We ran r²SCAN+rVV10 on a freestanding (111)-oriented HfO2 thin film 5 cation layers thick, cut from the ferroelectric orthorhombic Pca2_1 phase (polar c axis, 45 Å² surface cell with 1 H2O adsorbed per face and 1 H⁺ moved from the P+ face to the P− face) (remark: not checked against measurements) and found that its ⟨M–O⟩ bond length of 3-coordinated O at the negative polar (P⁻) termination is 2.13 Å, its average net Bader charge of O with 3 cation neighbors at the P− surface is -1.33 e, its ⟨M–O⟩ bond length of 4-coordinated O at the negative polar (P⁻) termination is 2.17 Å, its average net Bader charge of O with 4 cation neighbors at the P− surface is -1.34 e, its average length of the bond from OH to its 1 coordinating metal ion at the negative polar termination is 2.07 Å and its mean atoms-in-molecules (AIM) charge of OH linked to 1 cation on the negatively poled face is -0.68 e.
We ran r²SCAN+rVV10 on an isolated slab with 5 metal-atom layers built from bulk Fm-3m ZrO2 in the (111) orientation (at -3% biaxial strain, bare, held to its symmetry) (remark: not checked against measurements; keeps its phase only while its symmetry is held) and found that its average bond length of 3-fold coordinated surface O is 2.18 Å, its average Bader charge on surface O atoms bonded to 3 cations is -1.34 e, its average bond length of 4-fold coordinated surface O is 2.17 Å and its average Bader charge on surface O atoms bonded to 4 cations is -1.35 e.
We ran r²SCAN+rVV10 on a freestanding 6-cation-layer (-201) slab cleaved from bulk C2/m β-Ga2O3 (Miller indices referred to a 12.2 × 3.0 × 5.8 Å cell, 2×1 surface cell, 4 HF adsorbed per 45 Å² cell on each surface) (remark: not checked against measurements) and found that its average bond length of 3-fold coordinated surface O is 1.90 Å, its average Bader charge on surface O atoms bonded to 3 cations is -1.29 e, its mean d(M–OH) for surface OH bonded to 3 cations is 2.07 Å, its ⟨q_Bader⟩ of μ_3-OH at the surface is -0.65 e, its average metal–H2O bond length of surface μ_1-H2O is 2.10 Å and its average Bader charge of surface H2O bonded to 1 cation is 0.07 e.
We ran r²SCAN+rVV10 on a freestanding (111)-oriented Hf0.5Zr0.5O2 thin film 5 cation layers thick, cut from the ferroelectric orthorhombic Pca2_1 phase (polar along c, Hf and Zr ordered in alternate layers, after adsorption of 5 H2O on each face of the 45 Å² cell) (remark: not checked against measurements) and found that its mean M–(μ_3-O) bond distance on the face with positive bound charge is 2.11 Å, its average net atomic charge (Bader) of oxygen with 3 cation neighbors at the polarization's positive face is -1.32 e, its mean M–(μ_4-O) bond distance on the face with positive bound charge is 2.19 Å, its average net atomic charge (Bader) of oxygen with 4 cation neighbors at the polarization's positive face is -1.34 e, its average bond length of OH coordinated to 1 cation on the positively polarized surface is 2.17 Å and its average Bader charge of OH coordinated to 1 cation on the positively polarized surface is -0.70 e.